Computed values

Crystal, Space group, System, Functional, Remark, Result
In5Ga2As3Sb4, Cm, "neutral Sb-on-In antisite (site 5 of 5), 42-atom cell", mBEEF, doubtful, net spin magnetic moment per cell 0.444 μB; largest atomic spin magnetic moment 0.079 μB
cesium tetrachloroferrate(III), Pnma, "neutral vacancy on the Fe sublattice (V_Fe), supercell of 24 atoms", r²SCAN+rVV10, -, net spin magnetic moment per cell 16 μB; largest atomic spin magnetic moment 3.884 μB
Sr3CaRh2Ag2N2, Fmmm, -, HSE, -, volume per atom 21.7 A^3/atom
MgZn3Sn2O8, Imm2, "neutral Zn vacancy (6-fold site), 28-atom cell", r²SCAN, -, theoretical maximum gap around the Fermi energy 1.562 eV; theoretical HOMO-LUMO gap 0.000 eV